DFT results

We ran r2SCAN + Landauer transport on silicon at a Σ5 coincidence-site-lattice symmetric tilt boundary in fcc Cu, (210) plane and [001] tilt axis (substituting for Cu, 3.5 solute atoms per nm²) (remark: this method missed its lab check on pure metals' clean boundaries; the solute changed the boundary's structure; may not be converged) and found that its solute contribution to the specific grain boundary resistance is 0.227 fΩ m², its resistance-area product is 0.368 fΩ m², its mean reflection coefficient for electrons is 29.9 % and its Landauer conductance per unit cross-sectional area is 0.8115 ×10¹⁵ S/m².
When Sc at the (10-12)[1-210] symmetric tilt grain boundary in hcp Ru (substituting for Ru, 2.92 solute atoms per nm²) is calculated with PBEsol + Landauer transport (remark: the same calculation in r2SCAN missed its lab check on pure metals' clean boundaries; may not be converged), the solute contribution to the specific grain boundary resistance is 0.048 fΩ m², the resistance-area product is 0.592 fΩ m², the mean reflection coefficient for electrons is 50.6 % and the Landauer conductance per unit cross-sectional area is 0.8550 ×10¹⁵ S/m².
When Zn solutes at the symmetric Σ3 (111)[1-10] tilt boundary in bcc Mo (substituting for Mo, 1.45 solute atoms per nm²) is calculated with PBEsol + Landauer transport (remark: the same calculation in r2SCAN missed its lab check on pure metals' clean boundaries; may not be converged), the solute contribution to the specific grain boundary resistance is 0.035 fΩ m², the resistance-area product is 0.808 fΩ m², the mean reflection coefficient for electrons is 50.3 % and the Landauer conductance per unit cross-sectional area is 0.6227 ×10¹⁵ S/m².